{"compound": "K2CuAlP2", "space_group": "Ibam, orthorhombic", "method": "HSE06 hybrid DFT", "theoretical energy gap [eV]": 1.8}
{"compound": "RbLaHf2O6", "space_group": "Pmc21", "method": "HSE06 hybrid DFT", "theoretical energy gap [eV]": 5.4}
{"compound": "CsAsSO6", "space_group": "P21/m, monoclinic", "method": "HSE06 hybrid DFT", "theoretical energy gap [eV]": 5.1}
{"compound": "ordered K0.5Li0.5Si", "space_group": "I-42d, tetragonal", "method": "HSE06 hybrid DFT", "theoretical energy gap [eV]": 1.8}